- alpha-mercury sulfide: DD-r2SCANH calculated minimum direct band gap 2.767 eV; vs measured: band gap = 2.1 eV (red form)
- Ta₃ZnN (Cmcm, no. 63), at p = 2 GPa: DFT (r2SCAN) cell volume per atom 14.0 A^3/atom
- Ta₂Rh₂GaAl (P6̄m2, no. 187): rev-vdW-DF2 cell volume per atom 15.3 A^3/atom
- Y3Co2Sn4 (P-6): DFT-PBEsol ΔHf -0.61 eV per atom